Simulation summary

r²SCAN on HSE06 geometries gives N on O's site next to a vacancy of Al in θ-Al2O3 (C2/m) (charge 0, spin 1, on the Al site with 4 O at a mean 1.77 Å and the O site with 3 Al at a mean 1.83 Å, about Cs symmetry) a total spin population on the Al atoms of 0.06 electrons, a total spin population on the N atoms of 1.38 electrons and a total spin population on the O atoms of 0.56 electrons.
hybrid DFT (HSE06) gives aluminum-site magnesium paired with aluminum-site lithium in aluminum nitride (net charge 0, electron spin 3/2, roughly Cs local symmetry) a total spin population on the Al atoms of 0.00 electrons, a total spin population on the Li atoms of 0.11 electrons, a total spin population on the Mg atoms of 0.01 electrons and a total spin population on the N atoms of 2.87 electrons.